Computed values

adsorbate-free Ru(0001), band of the twist of CH2 bonded to C and three Ru (mixed with the wag of CH2 bonded to C and three Ru; one mode per cell) at the reacting site before the step Et* + H* → C2H6 (earlier: C2H6 dissociates at a bond to H), computational cell 1.0 nm² in area
functional: r²SCAN+rVV10
remark: not checked against measurements
absolute IR intensity A per cell (E-field perpendicular to the surface): 0.5 km/mol

amorphous InGaZnO4 surface with 6.9 OH groups per nm², band of the Hf-O stretch of OH bonded to Hf and In (one mode per cell) at the reacting site before the step O-HfCl3* + H2O → O-HfCl2(OH)* + HCl (earlier: HfCl4 binds at O-H and loses Cl as HCl), computational cell 1.2 nm² in area
functional: PBEsol
remark: not checked against measurements; one small patch, and a learned potential made the glass; other bonds also changed, which the equation doesn't show
absolute IR intensity A per cell (E-field perpendicular to the surface): 6.7 km/mol

TMS-functionalized SiO2(101) (α-cristobalite, 2.4 OTMS and 2.4 OH per nm²), band of the antisymmetric C-H stretch of CH3 bonded to Si (4 modes per cell) at the reacting site before the step O-H* + SiMe3(NMe2) → O-SiMe3* + HNMe2, computational cell 1.6 nm² in area
functional: rev-vdW-DF2
remark: not checked against measurements; one of several forms of this termination
absolute IR intensity A per cell (E-field perpendicular to the surface): 6.5 km/mol

hydroxyl-terminated α-Al2O3(0001) (15.3 μ-OH/nm²), band of the antisymmetric C-H stretch of CH3 bonded to Si (the lower in wavenumber of 2 such; 2 modes per cell) at the reacting site after the step O-H* + O-SiMe2(NMe2)* → (O)2SiMe2* + HNMe2 (earlier: SiMe2(NMe2)2 binds at O-H and loses NMe2 as HNMe2), computational cell 1.4 nm² in area
functional: rev-vdW-DF2
remark: not checked against measurements; the product may have lower forms
absolute IR intensity A per cell (E-field perpendicular to the surface): 11 km/mol

(0001) surface of β-Si3N4 bearing 6.0 NH2 and 6.0 NH per square nanometer, band of the scissor of NH2 bonded to Hf and Si (one mode per cell) at the reacting site before the step N-Hf(NH2)(NMe2)2* + NH3 → N-Hf(NH2)2(NMe2)* + HNMe2 (earlier: Hf(NMe2)4 binds at N-H and loses NMe2 as HNMe2, then NH3 replaces the grafted group's NMe2 with NH2, releasing HNMe2), computational cell 1.5 nm² in area
functional: rev-vdW-DF2
remark: not checked against measurements
absolute IR intensity A per cell (E-field perpendicular to the surface): 3.7 km/mol

H-saturated Si(100)-2×1 (two H per dimer, one on each Si), band of the rock of CH3 bonded to Al (the higher in wavenumber of 2 such; one mode per cell) at the reacting site after the step Si-H* + AlMe3 → Si-AlMe2* + CH4, computational cell 1.2 nm² in area
functional: r²SCAN+rVV10
remark: not checked against measurements; the product may have lower forms
absolute IR intensity A per cell (E-field perpendicular to the surface): 85 km/mol

amorphous HfO2 surface with 6.7 OH groups per nm², band of the O-H stretch of weakly hydrogen-bonded OH bonded to two Hf (the lower in wavenumber of 2 such; one mode per cell) at the reacting site before the step O-HfCl3* + H2O → O-HfCl2(OH)* + HCl (earlier: HfCl4 binds at O-H and loses Cl as HCl), computational cell 1.2 nm² in area
functional: PBEsol
remark: not checked against measurements; one small patch, and a learned potential made the glass; rough, from few k-points
in-plane IR intensity per cell (x + y): 540 km/mol